DFT results

compound & symmetry & system & functional & result \\
\hline
Cu2IrLa4Si3HCl & R3m, rhombohedral & - & r2SCAN meta-GGA & magnetic moment 0.00 μB per atom \\
M-gadolinium tantalate & - & (0 1 0) facet, against: SiC & HSE06, as a correction to r²SCAN & ionisation energy by HSE06 8.46 eV; electron affinity by HSE06 2.77 eV \\